crystal  space group  functional  result
TlAsBr$_3$  C2/m  r²SCAN+rVV10  4p-projected electron count per Br site in the occupied bands 5.3; centre of gravity of the occupied Br 4p states with respect to the top of the valence band -2.42 eV
Na$_2$In$_2$B$_2$P$_4$O$_{16}$(OH)$_2$  P2$_1$/c  r²SCAN shifted to the HSE06 gap  zero-frequency electronic refractive index 1.60; high-frequency dielectric constant ε$_∞$ 2.56; refractive index at 589 nm 1.61; birefringence in the long-wavelength limit 0.017; refractive-index anisotropy at 589 nm 0.017; Abbe's number 78
SrSe$_2$F$_{10}$  C2/c  HSE06  computed min. direct gap 6.54 eV; computed electronic band gap E$_g$ with SOC included 6.40 eV
LiCoS$_2$  P$\bar{3}$m1  r²SCAN shifted to the HSE06 gap  computed offset of the absorption onset above the band gap 0.73 eV; direct-transition absorption onset at α = 10 × 10⁴ cm⁻¹ 2.54 eV; α$_{direct}$ at λ = 589 nm 0.00 per μm; ideal solar cell efficiency for a 0.5 μm thick absorber with direct absorption only 8.0 %
RhAg$_7$  Fm$\bar{3}$m  r2SCAN  bare plasma frequency ω$_{pl}$ 5.21 eV; Fermi velocity v$_F$ (rms) 6.75 ×10⁵ m/s; ρλ 12.9 ×10⁻¹⁶ Ω m²
Mg$_8$PtIn$_5$  I$\bar{4}$m2  r2SCAN  electronic density of states N(E$_F$) with SO coupling 0.32 per eV per atom
ZrNb$_2$Al  Cmcm  r2SCAN  principal EFG component V$_{zz}$ at the Zr site 6.77 ×10²¹ V/m²; EFG asymmetry (Zr) 0.41; Zr quadrupolar coupling magnitude 28.8 MHz; position of the highest-frequency peak in the zirconium NQR spectrum 8.38 MHz; principal EFG component V$_{zz}$ at the Al site 1.61 ×10²¹ V/m²; EFG asymmetry (Al) 0.39
Ba$_5$Bi$_2$O$_{10}$  Cc  r2SCAN  hole mass along an axis tilted 9° from [10$\bar{1}$] 23 mₑ
Ba3ThZr2O9  P-3m1  r2SCAN  ΔE$_{hull}$ 48 meV per atom; cohesive energy per atom 6.84 eV per atom; density ρ 6.63 g/cm^3; formation energy E$_f$ calculated with spin–orbit coupling (SOC) -3.570 eV per atom
Co$_2$Mn$_3$Fe(PO$_4$)$_6$  P1  r²SCAN+U  valence band effective density of states N$_v$ at 300 K 1.1e+20 cm⁻³; E(VB) − E(VB−1) in the spin channel of the valence-band maximum 0.72 eV; ΔE to VB top of opposite spin 0.79 eV
Sr$_2$LaIr  P3m1  r2SCAN  distance between the nearest lanthanum and iridium atoms 2.79 Å; distance between the nearest strontium and iridium atoms 3.07 Å; distance between the nearest strontium and lanthanum atoms 3.96 Å
CsZnCmS3  Cmcm  r²SCAN+rVV10  avg. Bader vol. (Cs) 37.0 Å³; avg. Bader vol. (Zn) 13.1 Å³; ⟨V$_{Bader}$⟩(Cm) 19.2 Å³; avg. Bader vol. (S) 32.0 Å³